First-principles data

GeHf2O6 [#71] by HSE06@PBE -> calculated energy band gap 2.1 eV
BaBiFS2 [#129] by rev-vdW-DF2 (remark: doubtful) -> softest optical mode frequency at q = 0 (negative if unstable) -420.4 cm^-1